Simulation summary

[r2SCAN+rVV10] monoclinic NbCr₂Se₆ (C2/m, No. 12), neutral missing Se atom (next to 3 Cr), supercell size: 27 atoms: mean outward shift of the defect site's first shell of neighbours = 0.199 Å, largest shift of a host atom = 0.225 Å
[DFT-r2SCAN] La3Pd2CuIn3 (P31m), neutral Cu-on-In antisite, 27-atom cell: mean outward shift of the defect site's first shell of neighbours = -0.035 Å, largest shift of a host atom = 0.086 Å